Simulation summary

PBE0-D3(BJ)//ωB97X-D3(BJ) gives the gas-phase bond fission of FCO yielding CF + O (remark: not checked against measurements) a bond dissociation energy at 0 K of 6.98 eV.

LDA on rescaled PBEsol geometries predicts that the loosely packed step along the [11-2] direction on the (111) facet of NiSi2 (fluorite phase, monolayer step from vicinal (021), unreconstructed 3.8 Å terraces topped by an intact Si-Ni-Si triple layer, PBEsol-preferred edge termination at the middle of the chemical potential range, its most undercoordinated atom Si with 6 neighbors, 1 extra Si per repeat unit beyond bulk and terraces) (remark: such dipoles came out smaller than the few measured ones) has a step dipole moment per period (positive if it lowers the work function) of -0.246 D.

LDA predicts that α-PbO2-type TiO2 with 4 In for Ti and 4 Sb for Ti in 8 formula units (lowest arrangement found, stress-free) (remark: the same calculation in r2SCAN+rVV10 missed its lab check; these methods wrongly put other TiO2 phases below rutile; the α-PbO2-type cell's phonons weren't tested) has an energy relative to the rutile phase of -15.6 meV per formula unit.

r²SCAN-D4//ωB97X-D3(BJ) gives the gas-phase dissociative ionization e⁻ + Ta(NtBu)(NEt2)3 → Ta(NEt2)3⁺ + NtBu + 2 e⁻ (remark: not checked against measurements) a thermochemical threshold energy at 0 K of 10.60 eV.

r²SCAN on rescaled PBEsol geometries predicts that an unsupported Ø 0.45 nm nanowire with [100] axial orientation, made of AlCo in #221 (4-atom Al2Co2 repeat unit) has a largest atomic magnetic moment of 1.34 μB, a lowest atomic magnetic moment (negative if opposed to the largest) of -0.07 μB and a net sum of the atomic magnetic moments (per 4-atom cell) of 2.54 μB.

transition-state theory on ωB97M-V//PBE0-D3(BJ) predicts that the gas-phase reaction ZnH(OiPr) → Zn + iPrOH (remark: not checked against measurements) has a log10 of the high-pressure rate constant in s⁻¹ (200 °C) of -16.3, a log10 of the high-pressure rate constant in s⁻¹ (300 °C) of -11.0 and a log10 of the high-pressure rate constant in s⁻¹ (400 °C) of -7.2.

r2SCAN predicts that the complex formed by a phosphorus dopant on a silicon site and nitrogen in an interstitial position in 4H-SiC (4H polytype, charge 0, on the Si site with 4 C at 1.89 to 1.90 Å, atom: C with 1 N at 1.42 Å and 3 Si at 1.84 to 1.85 Å, 1.4 Å from the defect) has a Bader charge of C (ground state) of -1.61 e and a change in the Bader charge of C (from the perfect crystal) of 1.12 e.

HSE06 + one-dimensional multiphonon theory gives the complex formed by a tin dopant on an indium site and a vacancy on the oxygen sublattice in ZnGaInO4 in #10 (cation-ordered, In site with 6 O neighbours (mean 2.19 Å) and O site with 3 In + 1 Zn neighbours (mean 2.12 Å), moment 1 μB in charge state +2 and 0 μB in charge state +1) (remark: one charge is never the lowest (negative U); the pair isn't bound at some charges; such values missed their lab check badly, and real capture can be far faster) a direct multiphonon capture cross-section at 300 K (hole capture at charge +1) of 4.8e-22 cm², a direct multiphonon capture cross-section at 150 K (hole capture at charge +1) of 7.9e-24 cm², a direct multiphonon capture cross-section at 450 K (hole capture at charge +1) of 5.2e-21 cm², a direct multiphonon capture coefficient at 300 K (hole capture at charge +1) of 3.9e-15 cm³/s and an activation energy of the capture cross-section near 300 K (hole capture at charge +1) of 0.16 eV.

PW6B95-D3(BJ)//ωB97X-D3(BJ) gives the gas-phase oxidative addition Rh(Me-amd)(CO)2 + H2 → RhH2(Me-amd)(CO)2 (Me-amd: N,N'-dimethylacetamidinate) (remark: the same calculation in ωB97M-V missed its lab check on activation energies) an activation enthalpy at 298 K (from separated reactants, singlet path) of 87.1 kJ/mol.

ωB97M-V//ωB97X-D3(BJ) gives the gas-phase dissociation RhCp(CO)(NMe3)⁺ → RhCp(NMe3)⁺ + CO (remark: not checked against measurements) a dissociation energy at 0 K of 1.50 eV.

LAK on r²SCAN geometries gives an In atom (bonded to 6 O; 2.87 Å from the defect) at interstitial H (charge -1; as a hydroxyl; nearest metals Ga at 2.5 Å, Ga at 2.6 Å, Ga at 2.6 Å, In at 2.9 Å and In at 2.9 Å) in amorphous phase of In-Ga-Zn-O with 2:3:1 cation stoichiometry (remark: such values missed their lab check, which had only other elements; a learned potential made the glass; it may ionize in a larger cell; metals trap two of the electrons, and in HSE06 such forms are almost never as stable as charge +1; the sign means little, as η is near 1) a quadrupole coupling C_Q of ¹¹⁵In of -151 MHz.

PBEsol predicts that a perovskite cell of 8 BaTiO3 units with 5 of its titanium atoms replaced by tin (one quasi-random cell, stress-free, space group Amm2, pseudocubic axes a ≤ b ≤ c) (remark: not checked against measurements) has a lattice constant a of 4.052 Å, a lattice constant b of 4.087 Å, a lattice constant c of 4.087 Å, a volume per formula unit of 67.68 Å³, a mean bond angle at the anions that join octahedra of 177.1 degrees and a largest deviation of a cell angle from 90° of 0.1 degrees.

r2SCAN predicts that the W-Cl pair (W on Cu's site and Cl on Cu's site) in Cu in Fm-3m (108-site supercell, 3.96 Å apart, on lattice sites 3.57 Å apart, sharing no host neighbours) (remark: this method missed its lab check on indium's pairs in Cu and Ag) has a binding energy (positive if they attract) of -0.112 eV.

PBE0-D3(BJ)//ωB97X-D3(BJ) predicts that the NbCl4 + HCl abstraction channel of the gas-phase H + NbCl5 reaction (remark: the same calculation in ωB97M-V missed its lab check on transition metals' reaction enthalpies) has a reaction enthalpy at 298 K of -141.6 kJ/mol.

ωB97M-V//ωB97X-D3(BJ) gives gaseous WF5(OH) (name: pentafluoro(hydroxo)tungsten) a O 2p share of the orbital emptied by vertical ionization of 74 %, a F 2p share of the orbital emptied by vertical ionization of 23 % and a root-mean-square radius of the orbital emptied by vertical ionization of 1.4 Å.

harmonic transition-state theory on RPBE//rev-vdW-DF2 gives detachment of C2H5 from surface-bound W(C2H5), with both C2H5 and W staying adsorbed, on W(110) a log10 of the forward rate constant in s⁻¹ (200 °C) of 8.1, a log10 of the forward rate constant in s⁻¹ (300 °C) of 8.9, a log10 of the forward rate constant in s⁻¹ (400 °C) of 9.5 and a log10 of the backward rate constant in s⁻¹ (300 °C, per site at unit coverages) of 8.1.

HSE06-D3(BJ)//r²SCAN+rVV10 predicts that the reaction Sn* + Hacnac(g) → Sn(acnac)* + H* (on O) (acnac = 4-iminopent-2-en-2-olate) at a top Sn atom (originally bonded to 5 O) on clean rutile SnO2(110) surface (1.29 nm² slab cell) (remark: not checked against measurements; sensitive to the slab's thickness) has a reaction energy of the ligand's uptake of -3.10 eV.

HSE06 gives zinc in an interstitial position in 3R-MoS2 in #160 (remark: a further charge may be stable; a lower state may be missing; this method missed its lab check) a highest stable charge of 2 e and a lowest stable charge of 0.00 e.

r²SCAN+rVV10 predicts that an O vacancy near the interface of m-HfO2(001) on a-SiO2 (2.2 Å into the amorphous SiO2 from interface 1, total charge 0, reaction: among the atoms of Si-Si + a free H atom, a step that breaks Si-Si and Si-O and forms Si-H) (remark: one path at one site in one model; not checked against measurements) has an energy of the final state relative to the neutral site alone and a free H atom of -1.43 eV.

HSE06 on r²SCAN geometries predicts that an In atom (bonded to 6 O at 2.10 to 2.34 Å) in amorphous In-Ga-Zn oxide (In:Ga:Zn = 5:1:3) (defect-free, quenched sample 4) (remark: such values missed their lab check, which had only other elements; a learned potential made the glass) has a quadrupole coupling C_Q of ¹¹⁵In of -161 MHz.

CCSD(T)//PBE0-D3(BJ) gives the gas-phase reaction Ta(SiMe3)Cl4 → TaCl4 + SiMe3 (remark: not checked against measurements) a bond dissociation enthalpy at 298 K of 205.4 kJ/mol.

r²SCAN ΔSCF on r²SCAN+rVV10 geometries gives a surface Mo atom (bonded to 10 Mo, and to 2 Cl and W of the adsorbate; 0.3 Å above the adsorbate-free surface's top heavy atom; one of 2 alike) beside reacted WCl5 (split into ClW (on Mo) and 4 × Cl (on Mo)) on bare (110)-oriented molybdenum surface (surface coverage 0.89 nm⁻²) (remark: its lab check passed, but had no case like this; other products may be lower) a core-level Mo 3d5/2 binding energy (from the Fermi level, calibrated to one measured line) of 227.90 eV, a core-level Mo 3d5/2 binding-energy shift (relative to the substrate's own line) of 0.00 eV, an initial-state part of the Mo 3d5/2 shift (relative to the substrate's own line) of 0.19 eV and a final-state (screening) part of the Mo 3d5/2 shift (relative to the substrate's own line) of -0.19 eV.

ωB97X-D3(BJ) gives gaseous Mo(C2H4)(CO)2⁻ (doublet, anion of: dicarbonyl(ethylene)molybdenum) a Hirshfeld charge on the Mo atom of 0.26 e, a Hirshfeld charge on the ethylene ligand of -0.49 e, a least positive Hirshfeld charge on one carbonyl ligand of -0.42 e, a most positive Hirshfeld charge on one carbonyl ligand of -0.34 e, a Hirshfeld spin population on the Mo atom of 0.67 and a Hirshfeld spin population on the ethylene ligand of 0.07.

ωB97M(2)//PBE0-D3(BJ) gives the gas-phase reaction ZnH(vinyl) → ZnH2 + C2H2 (remark: not checked against measurements) an activation enthalpy at 298 K (one step) of 229.0 kJ/mol.